rorisite (CaFCl), under 10 GPa / DFT-PBE / calculated smallest direct gap 5.415 eV
ordered Cd0.2Hg0.8S (I-4m2) / r2SCAN+D4 (remark: doubtful: the gap is so narrow that the bands may be crossed or inverted) / calculated smallest direct gap 0.108 eV
CdSnO2 (P4/nmm), lattice fixed to that of MgSnO2 / r2SCAN+D3(BJ) / calculated smallest direct gap 0.792 eV
4H-SiC (P63mc), at 3 GPa / GW (G₀W₀@PBE) / calculated smallest direct gap 4.347 eV [lab value: SiC (cubic, F-43m) at ambient pressure: smallest direct gap = 6.0 eV (300 K)]
YGa2InN4 (I-4m2) / rVV10 / calculated smallest direct gap 0.249 eV
ordered Ge2.5Si0.5N4 (Pm), +2% [001] uniaxial strain / HSE06@PBE / calculated smallest direct gap 3.590 eV
HfZrSiGeO8 (I-4), +3.38% shear strain between [110] and [001] / PBE0@PBE / calculated smallest direct gap 7.008 eV
InGaAlN3 (Cm) / DFT-PBE / calculated smallest direct gap 1.163 eV
KLaZr2O6 (P4/mmm) / AM05 / calculated smallest direct gap 3.193 eV
ordered Na0.5Li0.5Cl (P4/mmm) / WC / calculated smallest direct gap 5.373 eV
ordered Mg0.6Zn0.4O (R-3m) / DFT (LDA) / calculated smallest direct gap 2.867 eV
TiWO5 (Pmc21) / DFT-PBEsol / calculated smallest direct gap 0.868 eV